Formula; Symmetry; Case; Functional; Remark; Result
a-In–Ga–Zn–O with cation ratio In:Ga:Zn = 2:1:2; -; "O atom (of a hydroxyl; neighbours Zn at 2.03 Å (which has 5 O), Zn at 2.20 Å (4 O), In at 2.28 Å (5 O); H at 0.968 Å; 0.97 Å from the defect) at interstitial H (charge +1; as a hydroxyl; nearest metals Zn at 2.5 Å, Zn at 2.6 Å, In at 2.8 Å, In at 2.8 Å and In at 3.2 Å)"; LAK with a full core hole on r2SCAN geometries; "such values missed their lab check; a learned potential made the glass; includes a lasting rearrangement of the glass"; "oxygen K-edge absorption threshold shift ΔE relative to the same atom in the absence of the defect 1.11 eV; E_centroid(with defect) − E_centroid(without defect) for the same atom's O K-edge absorption 0.61 eV"
Fe; No. 229; migration of the chlorine interstitial, FM, at the highest saddle point for 3D diffusion, Cl coordinated by 6 Fe; RPBE; -; "closest Cl-Fe contact 2.00 Å; distance between the Cl atom and the closest Fe site of the perfect lattice 1.49 Å; jump length of Cl 0.71 Å"
gaseous GaCl3(AsH3); -; name: (arsine)trichlorogallium; binary-encounter-Bethe (BEB) theory on G0W0 levels//ωB97X-D3(BJ); not checked against measurements; "total EI cross section (100 eV) 17.1 Å²; total EI cross section (200 eV) 13.3 Å²; total EI cross section (500 eV) 7.86 Å²; total EI cross section (1000 eV) 4.82 Å²"
ferroelectric orthorhombic HfO2; -; defect pair of titanium substituting for hafnium and carbon substituting for oxygen, charge +1, spin 1/2, on the O site with 3 Hf at a mean 2.10 Å, about C1 symmetry, nucleus: O with 3 Hf at 2.04 to 2.12 Å, 2.64 Å from the atom with the most spin; HSE06; "this charge is never the stable one; the electron may be partly the host's own"; "¹⁷O A-tensor eigenvalue of smallest magnitude -7.52 MHz; ¹⁷O A-tensor eigenvalue of intermediate magnitude -7.71 MHz; ¹⁷O principal hyperfine coupling constant (largest in magnitude) -19.5 MHz; core spin-polarisation contribution to A_iso(¹⁷O) 3.02 MHz"